| Crystal | Symmetry | Method | Result |
|---|---|---|---|
| Tl2AcBiS4 | P2/m | r2SCAN+rVV10 | hole mass (normal to the ab plane) 0.36 m_e; hole mass (along b) 0.58 m_e; hole mass (along a) 0.61 m_e |
| Ac(SO4)F | No. 12 | DFT (r2SCAN) | hole mass (at 7° from the normal to the ab plane) 4.1 m_e; hole mass (at 7° from a) 17 m_e; hole mass (along b) 36 m_e |
| Rb2HgPuCl6 | P-1 | r2SCAN+rVV10 | hole mass (at 5° from [1−11]) 1.3 m_e; hole mass (at 20° from [10−1]) 3.3 m_e; hole mass (at 8° from b) 5.4 m_e |
| CaSb3O(PO4)3 | No. 11 | DFT (r2SCAN) | hole mass (along b) 1.3 m_e |